DFT results

Janus 2H WSSe monolayer (no substrate) with substitutional Nb_W
functional: rev-vdW-DF2
remark: such values missed their lab check
transition level above valence band (0/-1): 0.46 eV
transition level below conduction band (0/-1): 1.29 eV
transition level relative to the vacuum level (0/-1): -5.18 eV

beta-Si3N4 (P63/m), interstitial Fe, net spin 2 μB at charge 0 and 3 μB at charge -1, in a metastable form at charge -1
functional: DD-r2SCAN
transition level above valence band (0/-1): 5.71 eV
transition level below conduction band (0/-1): 1.24 eV